DFT results

Al₇InN₈ in No. 8, Si at an interstitial site (Siᵢ), chemically ordered alloy by DD-RSH-CAM (remark: the guest may have taken a host atom's site) -> distance from the Si atom to its nearest neighbour, N (charge +4) 1.74 Å